{"formula": "Hf2Nb5Tc", "sg": "Pmm2", "case": "spin-orbit: if heavy", "xc": "Eliashberg theory (on r²SCAN's linear response, with PBEsol's spin-orbit correction)", "intrinsic coherence length ξ_0 [nm]": 31, "spread of the SC gap Δ(k) over the FS (r2SCAN, incl. any SOC correction) [%]": 51, "electron–phonon coupling constant times mean square phonon energy (r2SCAN, including any spin–orbit correction) [meV²]": 255}
{"formula": "TiTa3", "sg": "R3m", "case": "spin-orbit: if heavy", "xc": "Eliashberg theory (on r²SCAN's linear response, with PBEsol's spin-orbit correction)", "intrinsic coherence length ξ_0 [nm]": 13, "spread of the SC gap Δ(k) over the FS (r2SCAN, incl. any SOC correction) [%]": 19, "electron–phonon coupling constant times mean square phonon energy (r2SCAN, including any spin–orbit correction) [meV²]": 268}
{"formula": "alpha-Ta", "xc": "Eliashberg theory (on r²SCAN's linear response, with PBEsol's spin-orbit correction)", "intrinsic coherence length ξ_0 [nm]": 46, "electron–phonon coupling constant times mean square phonon energy (r2SCAN, including any spin–orbit correction) [meV²]": 187, "logarithmic average phonon frequency ω_log in r2SCAN, including any spin-orbit correction [meV]": 12.1}
{"formula": "Ta3Nb3Sn2", "sg": "R32", "case": "spin-orbit: if heavy", "xc": "Eliashberg theory (on r²SCAN's linear response, with PBEsol's spin-orbit correction)", "intrinsic coherence length ξ_0 [nm]": 3, "spread of the SC gap Δ(k) over the FS (r2SCAN, incl. any SOC correction) [%]": 24, "electron–phonon coupling constant times mean square phonon energy (r2SCAN, including any spin–orbit correction) [meV²]": 447}